Simulation summary

| crystal | functional | remark | result |
|---|---|---|---|
| TiAl₃ (001) on a MgSiAs₂ (101) substrate | r2SCAN+rVV10 with HSE06 band edges | this method failed a lab check: a barrier's change between two metals on one substrate | n-type barrier height 0.792 eV; p-type barrier height 0.965 eV |
| Ti₅Se₄ (110) on a Li₂CN₂ (100) substrate | r2SCAN+rVV10 with HSE06 band edges | this method failed a lab check: a barrier's change between two metals on one substrate | n-type barrier height 1.84 eV; p-type barrier height 3.07 eV |
| NbAs₂ (201̄) on a LuTaO₄ (111̄) substrate | r2SCAN+rVV10 with HSE06 band edges | this method failed a lab check: a barrier's change between two metals on one substrate | n-type barrier height 2.19 eV; p-type barrier height 3.52 eV |
| a-Hf₀.₈Al₀.₂O₁.₁₆N₀.₅ on top of 4H-SiC | r2SCAN with hybrid band edges | a learned potential made the glass; this method failed a lab check: barrier for electrons | conduction band offset (Hf₀.₈Al₀.₂O₁.₁₆N₀.₅ relative to 4H-SiC) 0.0600 eV |
| Ca (100) on a BaWO₄ (001) substrate | r2SCAN+rVV10 with HSE06 band edges | this method failed a lab check: a barrier's change between two metals on one substrate | n-type barrier height 0.652 eV; p-type barrier height 5.56 eV |
| Pd (100) on a LiOH (001) substrate | r2SCAN+rVV10 with HSE06 band edges | this method failed a lab check: a barrier's change between two metals on one substrate | n-type barrier height 2.87 eV; p-type barrier height 3.32 eV |
| TiSi2 on Ga2AsP(001) | r2SCAN with HSE06 band edges | this method failed a lab check: a barrier's change between two contacts on one III–V crystal; this method failed a lab check: a barrier's change between two nitrides or other such compounds on Si or Ge | n-type barrier height 0.975 eV; p-type barrier height 0.832 eV |
| Au (111) on a SmSI (0001) substrate | r2SCAN+rVV10 with HSE06 band edges | this method failed a lab check: a barrier's change between two metals on one substrate; 4f levels left out | n-type barrier height 0.835 eV; p-type barrier height 2.34 eV |
| Nb (110) on a BaSiN₂ (010) substrate | r2SCAN+rVV10 with HSE06 band edges | this method failed a lab check: a barrier's change between two metals on one substrate | n-type barrier height 3.70 eV; p-type barrier height 0.438 eV |
| Pt (100) on a LaOBr (001) substrate | r2SCAN+rVV10 with HSE06 band edges | this method failed a lab check: a barrier's change between two metals on one substrate | n-type barrier height 2.01 eV; p-type barrier height 3.01 eV |
| Mo₃Ge (100) on a ferroelectric orthorhombic ZrO₂ (110) substrate, lattice match 3 | r2SCAN+rVV10 with HSE06 band edges | this method failed a lab check: a barrier's change between two metals on one substrate | n-type barrier height 1.33 eV; p-type barrier height 4.17 eV |
| Pm-3m FeNi3(111) on P3121 GaPO4(0001) | r2SCAN+rVV10 with HSE06 band edges | this method failed a lab check: a barrier's change between two metals on one substrate | n-type barrier height 2.29 eV; p-type barrier height 4.43 eV |
| Co₂B (110) on a HfS₂ (0001) substrate | r2SCAN+rVV10 with HSE06 band edges | this method failed a lab check: a barrier's change between two metals on one substrate | n-type barrier height 0.265 eV; p-type barrier height 1.58 eV |
| CdSe (0001)/NbSi₂ interface | r2SCAN with HSE06 band edges | this method failed a lab check: a barrier's change between two contacts on one III–V crystal; this method failed a lab check: a barrier's change between two nitrides or other such compounds on Si or Ge | n-type barrier height -0.275 eV; p-type barrier height 1.69 eV |
| CuAu₃ (100) on a LaCuO₂ (011̄2) substrate | r2SCAN+rVV10 with HSE06 band edges | this method failed a lab check: a barrier's change between two metals on one substrate | n-type barrier height 1.71 eV; p-type barrier height 2.10 eV |
| LaSb (100) on a CaF₂ (111) substrate | r2SCAN+rVV10 with HSE06 band edges | this method failed a lab check: a barrier's change between two metals on one substrate | n-type barrier height 2.88 eV; p-type barrier height 6.62 eV |
| Pd (100) on a BaO₂ (001) substrate | r2SCAN+rVV10 with HSE06 band edges | this method failed a lab check: a barrier's change between two metals on one substrate | n-type barrier height 1.95 eV; p-type barrier height 1.90 eV |
| Ru (0001) on an AlTaO₄ (010) substrate | r2SCAN+rVV10 with HSE06 band edges | this method failed a lab check: a barrier's change between two metals on one substrate | n-type barrier height 1.13 eV; p-type barrier height 3.85 eV |
| Ge (110)/HfGe interface | r2SCAN with HSE06 band edges | - | n-type barrier height 0.635 eV; p-type barrier height 0.0174 eV |
| Ti₃Al (101̄0) on a rhombohedral GeTe (112̄0) substrate | r2SCAN+rVV10 with HSE06 band edges | this method failed a lab check: a barrier's change between two metals on one substrate | n-type barrier height 0.674 eV |
| Ta₂B (101) on a MgF₂ (100) substrate | r2SCAN+rVV10 with HSE06 band edges | this method failed a lab check: a barrier's change between two metals on one substrate | n-type barrier height 1.99 eV; p-type barrier height 7.64 eV |
| CoAl (111) on an Ag₂BaGeS₄ (100) substrate | r2SCAN+rVV10 with HSE06 band edges | this method failed a lab check: a barrier's change between two metals on one substrate | n-type barrier height 1.25 eV; p-type barrier height 0.373 eV |
| TmAu (110) on a ZnGeN₂ (010) substrate | r2SCAN+rVV10 with HSE06 band edges | this method failed a lab check: a barrier's change between two metals on one substrate; 4f levels left out | n-type barrier height 1.41 eV; p-type barrier height 1.85 eV |
| Fm-3m TaC(100) on I-42d CuAlS2(101) | r2SCAN+rVV10 with HSE06 band edges | this method failed a lab check: a barrier's change between two metals on one substrate | n-type barrier height 1.15 eV; p-type barrier height 1.99 eV |